Simulation summary

When H diffusion along the Σ9 (114)[1-10] symmetric tilt grain boundary in bcc Mo is calculated with PBEsol (remark: the same calculation in r2SCAN missed its lab check), the energy of the substitutional H above the most stable state of H there is 1.53 eV and the energy of the interstitial H above the most stable state of H there is 0.00 eV.

When H diffusion along the coincidence interface of Rh(111) with Ti-terminated TiN(111) (matched at 16:13 surface cells, rotated by 13.9°, TiN strained by -0.4% and -0.4%) is calculated with r2SCAN (remark: this method missed its lab check; an idealized interface), the energy of the substitutional H above the most stable state of H there is 1.25 eV and the energy of the interstitial H above the most stable state of H there is 0.00 eV.

When H diffusion in bulk fcc Rh is calculated with RPBE (remark: the same calculation in r2SCAN missed its lab check), the energy of the substitutional H above the most stable state of H there is 1.29 eV and the energy of the interstitial H above the most stable state of H there is 0.00 eV.

We ran RPBE on H diffusion in bulk hcp Ru (remark: the same calculation in r2SCAN missed its lab check) and found that its energy of the substitutional H above the most stable state of H there is 2.27 eV and its energy of the interstitial H above the most stable state of H there is 0.00 eV.